At the transition-state theory on HSE06-D3(BJ)//r2SCAN+rVV10 level, tetrakis(tert-butoxo)hafnium adsorbed on a full inhibitor layer of butanethiol (bound by BuSH + OH* → C4H9S* + H2O; 3.3 per nm²) on a-HfO2 with a surface OH coverage of 6.7 per nm² (surface cell area 1.19 nm²) (remark: not checked against measurements; crowded by its periodic images; one patch of a glass that a learned potential made; with estimated vibrations) shows a Arrhenius activation energy of molecular desorption (250 °C) of 1.00 eV, a log10 of the rate constant of molecular desorption in s⁻¹ (150 °C) of 8.9, a log10 of the rate constant of molecular desorption in s⁻¹ (250 °C) of 11.2 and a log10 of the rate constant of molecular desorption in s⁻¹ (350 °C) of 12.8.

According to transition-state theory on r2SCAN+rVV10, MoCl5 adsorbed on a full inhibitor layer of 1,2,4-triazole (bound by triazole + NH2* → C2H2N3* + NH3; 3.4 per nm²) on non-crystalline Si3N4 with 4.3 surface NH2 and 4.3 surface NH per square nanometer (surface cell area 1.16 nm²) (remark: not checked against measurements; one patch of a glass that a learned potential made; the slab has a lower form; with estimated vibrations) has a Arrhenius activation energy of molecular desorption (400 °C) of 1.48 eV, a log10 of the prefactor of molecular desorption in s⁻¹ (400 °C) of 19.1, a log10 of the rate constant of molecular desorption in s⁻¹ (250 °C) of 4.8, a log10 of the rate constant of molecular desorption in s⁻¹ (400 °C) of 8.0 and a log10 of the rate constant of molecular desorption in s⁻¹ (550 °C) of 10.0.

According to transition-state theory on r2SCAN+rVV10, pinacolborane adsorbed on amorphous SiO2 with 4.1 OH per nm² (1.45 nm² cell) (remark: not checked against measurements; one patch of a glass that a learned potential made; the slab has a lower form) has a Arrhenius activation energy of molecular desorption (250 °C) of 0.90 eV, a log10 of the prefactor of molecular desorption in s⁻¹ (250 °C) of 17.3, a log10 of the rate constant of molecular desorption in s⁻¹ (150 °C) of 6.5, a log10 of the rate constant of molecular desorption in s⁻¹ (250 °C) of 8.6, a log10 of the rate constant of molecular desorption in s⁻¹ (350 °C) of 10.0 and a log10 of the rate constant of molecular desorption in s⁻¹ (450 °C) of 11.0.

At the transition-state theory on r2SCAN+rVV10 level, tetrakis(dimethylamido)hafnium adsorbed on a full inhibitor layer of methanesulfonic acid (bound by MeSO3H → CH3SO3* + ½ H2; 6.1 per nm²), less one molecule per cell, on bare (110) face of tungsten (surface cell area 1.48 nm²) (remark: not checked against measurements; its electronic state is in doubt; with estimated vibrations) shows a Arrhenius activation energy of molecular desorption (250 °C) of 0.70 eV, a log10 of the prefactor of molecular desorption in s⁻¹ (250 °C) of 19.1, a log10 of the rate constant of molecular desorption in s⁻¹ (150 °C) of 10.8 and a log10 of the rate constant of molecular desorption in s⁻¹ (250 °C) of 12.4.